* cadmium tin phosphide (CdSnP2) (P3m1, No. 156), (11-20) surface plane, 4.1 Å thin film: DFT-PBEsol average nearest-neighbor distance 2.439 Å, extent of the slab's atomic coordinates along the surface normal 2.905 Å, shortest interatomic distance 2.416 Å
* quartz (silica) (P3221, No. 154), (0001) surface plane, 7.3 Å thin film: DFT-PBEsol average nearest-neighbor distance 1.586 Å, extent of the slab's atomic coordinates along the surface normal 6.443 Å, shortest interatomic distance 1.519 Å
* (11-20) hexagonal niobium diboride surface, 7.7 Å thin film: DFT-PBEsol average nearest-neighbor distance 1.971 Å, extent of the slab's atomic coordinates along the surface normal 6.181 Å, shortest interatomic distance 1.724 Å
* (11-20) wurtzite copper(I) chloride surface (P63mc, No. 186), 7.7 Å thin film: DFT-PBE average nearest-neighbor distance 2.268 Å, extent of the slab's atomic coordinates along the surface normal 5.988 Å, shortest interatomic distance 2.233 Å
* (11-20) Si2CGe surface (P3m1, No. 156), 7.0 Å thin film: DFT-PBEsol average nearest-neighbor distance 1.995 Å, extent of the slab's atomic coordinates along the surface normal 6.552 Å, shortest interatomic distance 1.802 Å
* (11-20) TiCrC2 surface (R-3m, No. 166), 7.3 Å thin film: DFT-PBEsol (remark: doubtful) average nearest-neighbor distance 1.965 Å, extent of the slab's atomic coordinates along the surface normal 6.009 Å, shortest interatomic distance 1.851 Å
* In4TeSeS2 (Pm), sheet, 1 layer: r2SCAN+D3(BJ) average nearest-neighbor distance 2.583 Å, thickness between the outermost atoms 5.619 Å, lattice parameter a 4.019 Å, unit cell dimension b 6.916 Å
* (11-20) Ti2CN surface (R-3m, No. 166), 4.5 Å thin film: DFT (r2SCAN) average nearest-neighbor distance 2.081 Å, extent of the slab's atomic coordinates along the surface normal 3.142 Å, shortest interatomic distance 2.041 Å